Computed values

## Al₂O₃ (amorphous, 7.2 surface F per nm²), surface Al atom (bonded to F and 3 O, and to C of the adsorbate; 1.4 Å below the adsorbate-free surface's top heavy atom) beside intact adsorbed AlEt3, coverage 0.90 × 10¹⁴ cm⁻²
PBEsol ΔSCF on r2SCAN+rVV10 geometries results
remark: its lab check passed, but had no case like this; one small patch, and a learned potential made the glass; the surface is metastable, as it has a lower form; partly dissociated, with a bond stretched by over 18%; its calibration, in a metal, may not carry over; a bond of the surface opens
Al 2p3/2 core ionization energy (relative to the vacuum level of the surface with no adsorbate, calibrated using one experimental peak): 80.59 eV